Calculated properties

Compound, Case, Theory, Remark, Result
Zr–N bond breaking by HF(aq) aided by H3O⁺(aq) at an oxidized zirconium nitride surface (cluster model: Zr(OH)3-NHZr(OH)3), "3 additional explicit water molecules, 1 M preassociated etchant, incoming ligand binds to the metal first", r2SCAN-D4/SMD//B3LYP-D4, "this method missed its lab check; the change with temperature is unreliable; rough, as its top isn't a saddle; the metal has fewer neighbors than in many solids, so may react far more easily than its film; the metal may hold too few waters; ωB97M-V's barriers on metals are below measured ones; forms with a further bridge, which can be much lower, were left out", "log10 of the Eyring rate per bond in s⁻¹ (80 °C, 1 mol/L of preassociated etchant) 5.0"
aqueous-phase Ge–H bond breaking induced by HF2⁻ in the Ge(GeH3)2(SiH3)–H cluster representing SiGe, "with 3 extra water molecules treated explicitly, 1 mol L⁻¹ etchant, direct pathway involving no adduct", PBE0-D3(BJ)/SMD//B3LYP-D4, this method missed its lab check; the change with temperature is unreliable; ωB97M-V's barriers for Ge and SiGe are far above those from measured etch rates, "log10 of the Eyring rate per bond in s⁻¹ (80 °C, 1 mol/L of etchant) -8.8"
Si–O bond rupture in Si(OH)3-OH on reaction with H2SO4 in aqueous medium, "3 more waters included explicitly, 1 mol dm⁻³ etchant with its components already associated, proceeds associatively", r2SCAN-D4/SMD//B3LYP-D4, this method missed its lab check; the change with temperature is unreliable, "log10 of the Eyring rate per bond in s⁻¹ (80 °C, 1 mol/L of preassociated etchant) 4.4; log10 of the Eyring rate per bond in s⁻¹ (160 °C, 1 mol/L of preassociated etchant) 4.1"
aqueous cleavage of the Si-O bond of Si(CH3)(OH)2-OSiH3 (a cluster model of a low-k organosilicate) by water (helped by F⁻), "3 extra explicit H2O, [etchant] = 1 M, associative pathway", PBE0-D3(BJ)/SMD//B3LYP-D4, this method missed its lab check; the change with temperature is unreliable; a lower path may exist, "log10 of the Eyring rate per bond in s⁻¹ (80 °C, 1 mol/L of etchant) -3.4"
aqueous reaction of H2SO4 with Ti(OH)3-NHTi(OH)3 (a model cluster for the oxidised surface of titanium nitride) that breaks the Ti–N bond, "3 additional explicit water molecules, 1 M preassociated etchant, incoming ligand binds to the metal first", LC-ωPBE-D3(BJ)/SMD//B3LYP-D4, "this method missed its lab check; the change with temperature is unreliable; rough, as its top isn't a saddle; the metal has fewer neighbors than in many solids, so may react far more easily than its film; the metal may hold too few waters; ωB97M-V's barriers on metals are below measured ones; forms with a further bridge, which can be much lower, were left out", "log10 of the Eyring rate per bond in s⁻¹ (80 °C, 1 mol/L of preassociated etchant) 6.6; log10 of the Eyring rate per bond in s⁻¹ (160 °C, 1 mol/L of preassociated etchant) 8.0"
aqueous cleavage of the Si-O bond of Si(OH)-O at a bridgehead of the cage Si(OSiH2O)3SiH (a cluster model of SiO2) by H3PO4, "3 extra explicit H2O, [etchant] = 1 M, associative pathway", PBE0-D3(BJ)/SMD//B3LYP-D4, this method missed its lab check; the change with temperature is unreliable, "log10 of the Eyring rate per bond in s⁻¹ (80 °C, 1 mol/L of etchant) 0.5; log10 of the Eyring rate per bond in s⁻¹ (160 °C, 1 mol/L of etchant) 0.6"
rupture of the Si–N bond of Si(NHSiH3)2(OH)-NHSiH3 (a molecular model of silicon nitride) by a water molecule aided by the H2PO4⁻ anion under aqueous conditions, "3 extra explicit H2O, [etchant] = 1 M, associative pathway", r2SCAN-D4/SMD//B3LYP-D4, this method missed its lab check; the change with temperature is unreliable; ωB97M-V's Si-N barriers are far below those from measured etch rates, "log10 of the Eyring rate per bond in s⁻¹ (80 °C, 1 mol/L of etchant) 0.6; log10 of the Eyring rate per bond in s⁻¹ (160 °C, 1 mol/L of etchant) 1.0"
Si–Si bond scission in SiH(GeH3)2-SiH3 (SiGe cluster model) by aqueous F⁻, "3 extra explicit H2O, [etchant] = 1 M, associative pathway", LC-ωPBE-D3(BJ)/SMD//B3LYP-D4, this method missed its lab check; the change with temperature is unreliable, "log10 of the Eyring rate per bond in s⁻¹ (80 °C, 1 mol/L of etchant) -8.3"
splitting of the Ge-H bond of the SiGe model compound Ge(SiH3)(OH)2-H by the F⁻ anion in water, "3 extra explicit H2O, [etchant] = 1 M, associative pathway", ωB97M-V/C-PCM//B3LYP-D4, this method missed its lab check; the change with temperature is unreliable; ωB97M-V's barriers for Ge and SiGe are far above those from measured etch rates, "log10 of the Eyring rate per bond in s⁻¹ (80 °C, 1 mol/L of etchant) -7.2"
the aqueous cleavage of the Si-N bond of Si(NH2)3-NH2 (a cluster model of silicon nitride) by HF2⁻ with NH4⁺, "3 further explicit waters, etchant at 1 mol/L, its parts already together, associative path", LC-ωPBE-D3(BJ)/SMD//B3LYP-D4, this method missed its lab check; the change with temperature is unreliable; ωB97M-V's Si-N barriers are far below those from measured etch rates, "log10 of the Eyring rate per bond in s⁻¹ (80 °C, 1 mol/L of preassociated etchant) 7.9"
the aqueous cleavage of the Si-O bond of Si(OH)2(O⁻)-OSiH3 (a cluster model of SiO2 in an alkali) by F⁻, "3 further explicit waters, etchant at 1 mol/L, associative path", ωB97M-V/C-PCM//B3LYP-D4, this method missed its lab check; the change with temperature is unreliable; continuum solvation is poor at so high a charge, "log10 of the Eyring rate per bond in s⁻¹ (80 °C, 1 mol/L of etchant) 3.9"
aqueous cleavage of the Si-N bond of Si(NHSiH3)2(OH)-NHSiH3 (a cluster model of silicon nitride) by water (helped by NH4⁺), "3 extra explicit H2O, [etchant] = 1 M, associative pathway", ωB97M-V/C-PCM//B3LYP-D4, this method missed its lab check; the change with temperature is unreliable; ωB97M-V's Si-N barriers are far below those from measured etch rates, "log10 of the Eyring rate per bond in s⁻¹ (80 °C, 1 mol/L of etchant) -2.0"
Si–N bond-breaking reaction between HF and Si(NH2)2F-NHSiH3 (silicon nitride in the cluster approximation) under aqueous conditions, "2 extra explicit H2O, [etchant] = 1 M, associative pathway", DLPNO-CCSD(T)/CBS//B3LYP-D4 plus ωB97M-V/SMD solvation, "this method missed its lab check; the change with temperature is unreliable; probably overstates the barrier, as another protonated group would leave first; ωB97M-V's Si-N barriers are far below those from measured etch rates", "log10 of the Eyring rate per bond in s⁻¹ (80 °C, 1 mol/L of etchant) 2.7"
aqueous cleavage of the Si-H bond of SiH(SiH3)2-H (a cluster model of silicon) by HF with H3O⁺, "with 3 extra waters treated explicitly, 1 mol L⁻¹ preassembled etchant, direct pathway involving no adduct", ωB97M-V/C-PCM//B3LYP-D4, this method missed its lab check; the change with temperature is unreliable, "log10 of the Eyring rate per bond in s⁻¹ (80 °C, 1 mol/L of preassociated etchant) -5.1"
"Al(OH)2(H2O)-SbH2 + Br2 reaction in water (Al–Sb bond oxidation, cluster model of AlSb)", "one-step oxidation, [etchant] = 1 M, 3 extra explicit H2O", ωB97M-V/C-PCM//B3LYP-D4, "this method missed its lab check; the change with temperature is unreliable; the metal has fewer neighbors than in many solids, so may react far more easily than its film; the metal may hold too few waters; ωB97M-V's barriers on metals are below measured ones", "log10 of the Eyring rate per bond in s⁻¹ (80 °C, 1 mol/L of etchant) 6.7"
the aqueous cleavage of the Zr-N bond of Zr(OH)3-NH2 (a cluster model of the oxidised surface of a nitride of Zr) by HF, "3 further explicit waters, etchant at 1 mol/L, a path on which the metal first binds the new group", LC-ωPBE-D3(BJ)/SMD//B3LYP-D4, "this method missed its lab check; the change with temperature is unreliable; the metal has fewer neighbors than in many solids, so may react far more easily than its film; the metal may hold too few waters; ωB97M-V's barriers on metals are below measured ones", "log10 of the Eyring rate per bond in s⁻¹ (80 °C, 1 mol/L of etchant) 5.3"
aqueous-phase Ge–H bond breaking induced by OH⁻ in the GeH(SiH3)2–H cluster representing SiGe, "with 3 extra water molecules treated explicitly, 1 mol L⁻¹ etchant, direct pathway involving no adduct", PBE0-D3(BJ)/SMD//B3LYP-D4, this method missed its lab check; the change with temperature is unreliable; ωB97M-V's barriers for Ge and SiGe are far above those from measured etch rates, "log10 of the Eyring rate per bond in s⁻¹ (80 °C, 1 mol/L of etchant) -6.2"
Ge–H bond cleavage in the germanium cluster model GeH(GeH3)(OH)-H by OH⁻ in aqueous solution, "3 extra explicit H2O, [etchant] = 1 M, associative pathway", PBE0-D3(BJ)/SMD//B3LYP-D4, this method missed its lab check; the change with temperature is unreliable; ωB97M-V's barriers for Ge and SiGe are far above those from measured etch rates, "log10 of the Eyring rate per bond in s⁻¹ (80 °C, 1 mol/L of etchant) -5.0"
OH⁻-induced splitting of Ge(GeH3)2(OH)-SiH3 (SiGe model cluster) at its Ge–Si bond under aqueous conditions, "3 extra explicit H2O, [etchant] = 1 M, associative pathway", PBE0-D3(BJ)/SMD//B3LYP-D4, this method missed its lab check; the change with temperature is unreliable; ωB97M-V's barriers for Ge and SiGe are far above those from measured etch rates, "log10 of the Eyring rate per bond in s⁻¹ (80 °C, 1 mol/L of etchant) -1.5"
"aqueous oxidation of the Ge-Si bond of GeH2-Si on an edge of a ten-atom cage cut from silicon and capped with H, as on a (100) face, with Si elsewhere (a cluster model of SiGe) by HO2⁻", "3 extra explicit H2O, [etchant] = 1 M, multistep oxidation pathway", r2SCAN-D4/SMD//B3LYP-D4, this method missed its lab check; the change with temperature is unreliable; ωB97M-V's barriers for Ge and SiGe are far above those from measured etch rates, "log10 of the Eyring rate per bond in s⁻¹ (80 °C, 1 mol/L of etchant) 6.1"
aqueous cleavage of the Si-N bond of Si(NH2)2(OH)-NHSiH3 (a cluster model of silicon nitride) by water (helped by acetic acid), "3 extra explicit H2O, [etchant] = 1 M, associative pathway", PBE0-D3(BJ)/SMD//B3LYP-D4, "this method missed its lab check; the change with temperature is unreliable; probably overstates the barrier, as another protonated group would leave first; ωB97M-V's Si-N barriers are far below those from measured etch rates", "log10 of the Eyring rate per bond in s⁻¹ (80 °C, 1 mol/L of etchant) 6.1"
the aqueous cleavage of the Si-N bond of Si(OSi(OH)3)(OH)2-NHSiH3 (a cluster model of nitride with silica on it) by HF, "3 further explicit waters, etchant at 1 mol/L, associative path", r2SCAN-D4/SMD//B3LYP-D4, this method missed its lab check; the change with temperature is unreliable; ωB97M-V's Si-N barriers are far below those from measured etch rates, "log10 of the Eyring rate per bond in s⁻¹ (80 °C, 1 mol/L of etchant) 6.9"
HF2⁻-induced rupture of the Si–H bond of Si(OH)F2-H in aqueous media, "3 extra explicit H2O, [etchant] = 1 M, associative pathway", PBE0-D3(BJ)/SMD//B3LYP-D4, this method missed its lab check; the change with temperature is unreliable, "log10 of the Eyring rate per bond in s⁻¹ (80 °C, 1 mol/L of etchant) 5.2"
"aqueous reaction Si(OSiH3)(NH2)2-NHSiH3 + H2O (Si-N bond cleavage, silicon oxynitride cluster model)", "model with 3 extra explicit waters, reacting associatively in pure water", LC-ωPBE-D3(BJ)/SMD//B3LYP-D4, this method missed its lab check; the change with temperature is unreliable; ωB97M-V's Si-N barriers are far below those from measured etch rates, "log10 of the Eyring rate per bond in s⁻¹ (80 °C, in pure water) -0.3; log10 of the Eyring rate per bond in s⁻¹ (160 °C, in pure water) 0.5"